First-principles data

Formula	Space group	Functional	Heat of formation [eV atom⁻¹]
orthorhombic Cd1 Li2 Se4 Si1	#31	MACE-MPA-0+D3(BJ) (machine-learned potential)	-0.84